DFT results

ωB97M-V//ωB97X-D3(BJ) predicts that the gas-phase dissociative electron attachment e⁻ + WPhF5 → WF5⁻ + Ph (remark: not checked against measurements) has a thermochemical threshold energy at 0 K of 0.03 eV.
r2SCAN-D4/SMD//B3LYP-D4 gives aqueous-phase scission of the indium–oxygen bond in In(OH)F(H2O)-OIn(OH)2(H2O) (a molecular model for In2O3) by H2O2 (whose oxygen–oxygen bond stays intact) (3 further explicit waters, etchant at 1 mol/L, a path on which the metal first binds the new group) (remark: this method missed its lab check; the metal has fewer neighbors than in many solids, so may react far more easily than its film; the metal may hold too few waters; ωB97M-V's barriers on metals are below measured ones; forms with a further bridge, which can be much lower, were left out) a Gibbs energy barrier at 25 °C (largest rise from the reactants or any minimum reached first) of 45.7 kJ/mol and a log10 of the Eyring rate per bond in s⁻¹ (25 °C, 1 mol/L of etchant) of 4.8.
r2SCAN-D4//ωB97X-D3(BJ) gives the Br⁻ + MoBr(CO)3⁺ ion-pair channel of gas-phase MoBr2(CO)3 under electron impact (remark: not checked against measurements; a ground state's spin is unsure) a thermochemical threshold energy at 0 K of 7.76 eV.
r2SCAN+rVV10 predicts that wurtzite-structure GaN with 50% of its cation sites occupied by Lu (stress-free, one quasi-random Ga24Lu24N48 cell, uniform polarization reversal through the layered hexagonal structure) has a mean travel of the anions relative to the cations of 1.042 Å and an effective charge of an anion over its travel of -3.10 e.
ωB97M-V//ωB97X-D3(BJ) predicts that the protonolysis reaction MoOCl4(g) + HCOOH(g) → MoO(HCOO)Cl3(g) + HCl(g) has a Eckart tunneling factor at the highest transition state (100 °C) of 1, a Eckart tunneling factor at the highest transition state (200 °C) of 1, a Eckart tunneling factor at the highest transition state (300 °C) of 1 and a Eckart tunneling factor at the highest transition state (400 °C) of 1.
rev-vdW-DF2 gives an ordered monolayer of the alcohol C4H10O (R-OH → RO* + ½ H2, R = butyl) on clean Co(0001) (5.44 molecules per nm², 2 per cell) (remark: this kind of calculation missed its lab check) a monolayer thickness (from the uncoated surface's top atom to the molecules', not counting H) of 6.1 Å.
CCSD(T)//ωB97X-D3(BJ) predicts that the dissociation of an isolated SeOF molecule into SeF and O⁻ upon capture of a free electron (remark: not checked against measurements) has a thermochemical threshold energy at 0 K of 2.94 eV.
ωB97M-V//r2SCAN+rVV10 with a CCSD(T) cluster correction gives the reaction CH3(g) + H* → CH4(g) (abstraction by a radical) at a surface Si atom at a step's edge on H-covered 4H-SiC(000-1) surface with steps one bilayer high (2.62 nm² cell) (remark: not checked against measurements) an adsorption energy before reaction (negative if bound) of -0.14 eV, a reaction energy (from the separated reactants to the separated products) of -0.73 eV, a reaction energy (from the separated reactants to the adsorbed products, before desorption) of -0.90 eV and a desorption energy of the gaseous product of 0.17 eV.
DFT-LDA gives anatase (TiO2)_8 containing 1 substitutional C at Ti positions (stress-free, space group P1, the ideal anatase cell's axes a ≤ b) (remark: not checked against measurements; includes local shifts around the defects) a mean polar displacement of Ti along a of 0.011 Å, a mean polar displacement of Ti along b of 0.013 Å and a mean polar displacement of Ti along c of 0.029 Å.
transition-state theory on optB88-vdW//r2SCAN+rVV10 gives pentakis(dimethylamido)tantalum adsorbed on a full inhibitor layer of acetic acid (bound by AcOH → C2H3O2* + ½ H2; 7.6 per nm²), less one molecule per cell, on clean Ru(0001) (1.57 nm² cell) (remark: not checked against measurements; with estimated vibrations) a log10 of the rate constant of molecular desorption in s⁻¹ (150 °C) of 11.3 and a log10 of the rate constant of molecular desorption in s⁻¹ (250 °C) of 12.9.
transition-state theory on r2SCAN+rVV10 predicts that bis(ethylcyclopentadienyl)ruthenium adsorbed on a full inhibitor layer of acetylacetone (enol) (bound by Hacac + OH* → C5H7O2* + H2O; 2.8 per nm²), less one molecule per cell, on model native oxide of Cu: Cu2O(100), bridging OH coverage 5.6 per nm² (1.43 nm² cell, gas at 10 Pa) (remark: not checked against measurements; with estimated vibrations) has a log10 of the equilibrium fractional coverage by the intact molecule, ignoring reactions (250 °C) of -6.3.
detailed balance with unit sticking on optB88-vdW//rev-vdW-DF2 predicts that CH3CH(CH3)CH3 adsorbed on Hf/N-terminated HfN(100) (remark: the same calculation in rev-vdW-DF2 missed its lab check on binding energies; the program warned about an electronic state) has a log10 of the desorption rate constant in s⁻¹ (200 °C) of 10.5, a log10 of the desorption rate constant in s⁻¹ (300 °C) of 11.3 and a log10 of the desorption rate constant in s⁻¹ (400 °C) of 11.9.
RPBE//rev-vdW-DF2 gives the CH2C(O)CHCHCHCHCH/Mo(110) adsorption system (remark: the same calculation in rev-vdW-DF2 missed its lab check) a formation energy (against CH4(g), H2O(g) and H2(g)) of 7.01 eV.
r2SCAN + Boltzmann transport predicts that fluorite-type NiSi2 (remark: this method missed its lab check) has an electron mean free path at 295 K, as ρλ over the phonon-limited resistivity of 12.1 nm and a current-weighted electron mean free path at 295 K of 14.3 nm.
one-shot HSE06 on r2SCAN+rVV10 orbitals and geometries gives a free-standing (100) film of 6 cation layers cut from body-centred tetragonal (P42/mnm) GaN (indexed on a 5.5 × 5.5 × 3.2 Å cell, 2×1 cell, with 2 HF taken up on each face per 35 Å² cell) (remark: this method missed its lab check; sensitive to the arrangement of H; the k-mesh can miss a band edge) an ionisation energy (from the bulk band edge, mean of both faces) of 8.63 eV.
B2GP-PLYP-D3(BJ)//ωB97X-D3(BJ) predicts that the gas-phase ion-pair formation e⁻ + Si(NH2)(NMe2) → Si(NH2)⁺ + NMe2⁻ + e⁻ (remark: not checked against measurements) has a thermochemical threshold energy at 0 K of 10.07 eV.
optB88-vdW//r2SCAN+rVV10 gives the reaction O-H* + MoO2Cl2 → O-MoO2Cl* + HCl at a full inhibitor layer of pivalic acid (bound by tBuCOOH + OH* → C5H9O2* + H2O; 3.6 per nm²), less one molecule per cell, on amorphous Al2O3 with 7.2 OH/nm² (1.11 nm² cell) (remark: not checked against measurements; from a constrained structure, not a true saddle; one patch of a glass that a learned potential made; the slab has a lower form; the true top may be higher) a transition-state energy (relative to the separated reactants) of -0.18 eV and an activation barrier (from the adsorbed state) of 0.95 eV.
rev-vdW-DF2//r2SCAN+rVV10 predicts that the reaction [C4H10O3P]* + Ru(chd)(CO)3 → [C4H10O3P]Ru(chd)(CO)2* + CO (Ru(chd)(CO)3 = tricarbonyl(1,3-cyclohexadiene)ruthenium) at a full inhibitor layer of butylphosphonic acid (bound by BuPO3H2 + OH* → PC4H10O3* + H2O; 3.4 per nm²) on amorphous SiO2 with 4.1 OH/nm² (1.45 nm² cell) (remark: not checked against measurements; one patch of a glass that a learned potential made; the slab has a lower form) has a reaction energy (from the separated reactants to the adsorbed products) of 0.95 eV and a reaction energy (from the separated reactants to the separated products) of 1.14 eV.
r2SCAN+rVV10 predicts that a free-standing (101) slab of polar orthorhombic (Pca21) ZrO2 with 8 cation layers (polar axis c, at +1.5% biaxial strain, bare) (remark: not checked against measurements; includes the effect of the field from its faces' net charge; it may have no barrier to the lower form; only metastable) has an excess energy per surface area (mean of both faces, relative to the equally strained crystal) of 2.078 J/m², an energy relative to the bulk monoclinic (P21/c) phase without strain of 670.9 meV per cation and an energy above the lowest structure found for this film of 76 meV per cation.
r2SCAN meta-GGA gives a F-on-O substitution adjacent to a Cu-on-Zn substitution (FO–CuZn) in B4 ZnO (charge +1, Cs symmetry, atom: the defect's F, with 3 Zn and 1 Cu as neighbours) an on-site force constant (stiffest axis, with all other atoms held) of 6.07 eV/Å², an on-site force constant (middle axis, with all other atoms held) of 5.85 eV/Å² and an on-site force constant (softest axis, with all other atoms held) of 2.74 eV/Å².
ωB97M-V/C-PCM//B3LYP-D4 predicts that the aqueous cleavage of the Si-O bond of SiH2(OH)-OSiH3 (a cluster model of hydrogen silsesquioxane) by OH⁻ (3 further explicit waters, etchant at 1 mol/L, associative path) (remark: this method missed its lab check) has a Gibbs energy of the reactant complex relative to the separated reactants (25 °C) of -13.4 kJ/mol, a Gibbs energy of the first transition state relative to the separated reactants (Si-O forms and 2 H transfers, 25 °C) of 26.2 kJ/mol, a Gibbs energy of the intermediate relative to the separated reactants (adduct, 25 °C) of -0.3 kJ/mol, a Gibbs energy of the second transition state relative to the separated reactants (Si-O breaks, 25 °C) of 14.0 kJ/mol and a Gibbs energy of the product complex relative to the separated reactants (25 °C) of -17.9 kJ/mol.
r2SCAN meta-GGA gives an interstitial F defect in a metal/orthorhombic Hf0.5Zr0.5O2/metal sandwich with W(001) as both electrodes (1.9 Å from the electrode's outer plane at interface 1, 7.5×10¹³ per cm²) (remark: one site in one model; not checked against measurements) a formation energy at the electrode's Fermi level (against F2 molecules) of -4.71 eV.
DD-RSH-CAM predicts that Zn incorporated on the B sublattice in Al7BN8 in Cm, monoclinic (ordered alloy) (remark: a charge may not be stable; a lower state may be missing; the carriers may be the host's own; a further charge may be stable; this method missed its lab check) has a lowest stable charge of -3 e.
rev-vdW-DF2 predicts that SiHF3 on Ni-terminated delta-Ni2Si(100) (axes b < a < c) (remark: this method missed its lab check on binding energies; some starts fell apart, so it may be short-lived) has a harmonic free energy of adsorption at 10 Pa (200 °C) of 0.15 eV, a harmonic free energy of adsorption at 10 Pa (300 °C) of 0.40 eV and a harmonic free energy of adsorption at 10 Pa (400 °C) of 0.64 eV.